Computed values

With r²SCAN, we obtain for a neutral missing Al atom in Hf4GaAlN2 [P-6m2] (32-atom cell) an average nearest-neighbor outward relaxation at the defect site of -0.015 Å and a maximum host-atom displacement Δr_max of 0.062 Å.
With r²SCAN, we obtain for a neutral H vacancy (site 2 of 2) in Na5H4F [R-3m] (40-atom cell) an average nearest-neighbor outward relaxation at the defect site of 0.047 Å and a maximum host-atom displacement Δr_max of 0.049 Å.